ωB97M-V//ωB97X-D3(BJ) gives the gas-phase dissociation PCl2(SMe)⁺ → PCl2 + SMe⁺ (rearranged) (remark: not checked against measurements) a fragmentation energy at 0 K of 1.56 eV.

ωB97M-V//ωB97X-D3(BJ) gives the gas-phase dissociation YH(NMe2)2⁻ → Y(NMe2)2 + H⁻ (remark: not checked against measurements) a fragmentation energy at 0 K of 2.74 eV.

ωB97M-V//ωB97X-D3(BJ) gives the gas-phase dissociation Ru(CO)3(NCMe)⁺ → Ru(CO)2(NCMe)⁺ (rearranged) + CO (NCMe: acetonitrile) (remark: not checked against measurements; far from the other functionals) a fragmentation energy at 0 K of 1.45 eV.

ωB97M-V//ωB97X-D3(BJ) gives the gas-phase dissociation HfCl3(hmds)⁺ → HfCl2(hmds)⁺ (rearranged) + Cl (hmds: bis(trimethylsilyl)amido) (remark: not checked against measurements) a fragmentation energy at 0 K of 1.92 eV.

ωB97M-V//ωB97X-D3(BJ) gives the gas-phase unimolecular decomposition of the MgCl(NiPr2) cation to Mg(NiPr2) + Cl⁺ (remark: not checked against measurements) a fragmentation energy at 0 K of 10.72 eV.

ωB97M-V//ωB97X-D3(BJ) gives the gas-phase dissociation CoH(cod)⁺ (rearranged) → Co(cod) + H⁺ (cod: 1,5-cyclooctadiene) (remark: not checked against measurements; a ground state's spin is unsure; spin-contaminated) a fragmentation energy at 0 K of 9.92 eV.

ωB97M-V//ωB97X-D3(BJ) predicts that the gas-phase dissociation AsH(OiPr)2⁻ → As(OiPr)2 + H⁻ (remark: not checked against measurements) has a fragmentation energy at 0 K of 2.19 eV.

ωB97M-V//ωB97X-D3(BJ) gives the gas-phase dissociation MgCp(CF3)⁻ → Mg(CF3) + Cp⁻ (remark: not checked against measurements) a fragmentation energy at 0 K of 2.24 eV.

ωB97M-V//ωB97X-D3(BJ) predicts that the gas-phase dissociation YCl2(NHtBu)⁻ → YCl(NHtBu) + Cl⁻ (remark: not checked against measurements) has a fragmentation energy at 0 K of 2.79 eV.

ωB97M-V//ωB97X-D3(BJ) gives the gas-phase dissociation CoCp(CO)(NCMe)⁺ → CoCp(CO)⁺ + MeCN (NCMe: acetonitrile) (remark: not checked against measurements; the double hybrid and the other functionals disagree; a ground state's spin is unsure) a fragmentation energy at 0 K of 2.05 eV.

ωB97M-V//ωB97X-D3(BJ) predicts that the gas-phase dissociation LaCl2(OEt)⁻ → LaCl2⁻ + OEt (remark: not checked against measurements; a structure keeps a stray imaginary mode) has a fragmentation energy at 0 K of 4.66 eV.

ωB97M-V//ωB97X-D3(BJ) predicts that the gas-phase dissociation PtHMe(cod)⁺ → PtH(cod) + CH3⁺ (cod: 1,5-cyclooctadiene) (remark: not checked against measurements) has a fragmentation energy at 0 K of 5.04 eV.